Calculated properties

ordered Zr0.5Ti0.5Se2 (P2/m) by PBE+D3(BJ) → enthalpy of formation -1.22 eV atom⁻¹